1. Ru at the Σ17 (410)[001] symmetric tilt grain boundary in fcc Cu, substitutional solute on the Cu site, 3.79 atoms nm⁻²: r2SCAN smallest distance between an ruthenium atom and any copper atom 2.61 Å, Bader partial charge on the Ru solute 0.01 e, Δδn (normal expansion, relative to clean GB) -0.04 Å